Calculated properties

- gaseous Br2, name: bromine: G0W0@ωB97X-D3(BJ)//ωB97X-D3(BJ) (remark: not checked against measurements) electron binding energy of occupied level 4, numbered downward from the highest with degenerate levels taken together 23.4 eV, electron binding energy of occupied level 5, numbered downward from the highest with degenerate levels taken together 26.7 eV